{"formula": "HfSnSe2S2", "case": "two-dimensional crystal, +0.8% uniaxial strain in its plane, at right angles to a shortest lattice vector", "xc": "HSE06", "remark": "doubtful", "E_vac − E_CBM [eV]": 6.2}
{"formula": "WSSe", "case": "two-dimensional crystal, +0.8% biaxial strain in its plane", "xc": "r2SCAN", "remark": "doubtful", "E_vac − E_CBM [eV]": 4.4}
{"formula": "ordered W0.5Mo0.5O3", "case": "two-dimensional crystal, +1.2% uniaxial strain along a shortest lattice vector", "xc": "HSE06@PBE", "remark": "doubtful", "E_vac − E_CBM [eV]": 6.5}
{"formula": "SnSe2", "case": "two-dimensional crystal, +6% biaxial strain in its plane", "xc": "HSE06", "E_vac − E_CBM [eV]": 5.3}
{"formula": "GeBiSbTe4", "case": "two-dimensional crystal", "xc": "PBEsol", "remark": "doubtful", "E_vac − E_CBM [eV]": 4.2}
{"formula": "GaSe", "case": "two-dimensional crystal", "xc": "PBEsol", "E_vac − E_CBM [eV]": 3.8}
{"formula": "In2SeS", "case": "sheet", "xc": "optB88-vdW", "remark": "doubtful", "E_vac − E_CBM [eV]": 4.7}
{"formula": "CoBrCl", "case": "two-dimensional crystal", "xc": "r2SCAN", "E_vac − E_CBM [eV]": 5.2}
{"formula": "MoTe2", "case": "two-dimensional crystal", "xc": "HSE03", "E_vac − E_CBM [eV]": 3.7}
{"formula": "CaSn3O4", "case": "two-dimensional crystal, on the lattice of PbSn3O4", "xc": "rVV10", "remark": "doubtful", "E_vac − E_CBM [eV]": 3.8}
{"formula": "SnSSe", "case": "two-dimensional crystal", "xc": "PBE", "remark": "doubtful", "E_vac − E_CBM [eV]": 5.1}
{"formula": "In2GaSe3", "case": "two-dimensional crystal", "xc": "PBE", "E_vac − E_CBM [eV]": 4.1}